Computed values

| compound | space group | theory | remark | barrier to splitting gaseous CH4 in r2SCAN [eV] | barrier to splitting adsorbed CH4 in r2SCAN [eV] | transition-state energy for splitting CH4 in r2SCAN [eV] | energy of CH4's fragments side by side in r2SCAN [eV] |
|---|---|---|---|---|---|---|---|
| CuGa2AsS2(116) surface | I-4m2 | DFT (r2SCAN) | on (116), C next to Ga, H to S | 1.518 | 1.63 | 1.52 | 0.26 |